With non-spin-polarized r2SCAN+rVV10//rev-vdW-DF2 in VASP, we obtain for the loss of one H atom from adsorbed CHC(O)CHC(C)O to the Mo(111) surface, leaving CC(O)CHC(C)O* and H* (remark: the same calculation in rev-vdW-DF2 missed its lab check; these minima needn't be the lowest) a forward barrier from the local minimum just before the transition state of 0.018 eV and a reverse barrier from the local minimum just after the transition state of 0.891 eV.